{"formula": "TiSeS", "sg": "P-3m1", "xc": "DFT-r2SCAN", "density of states within about 0.2 eV of the Fermi level [states/eV per atom]": 0.211}
{"formula": "Al2PAs", "sg": "P3m1", "xc": "DFT-PBEsol", "calculated smallest direct gap [eV]": 1.777}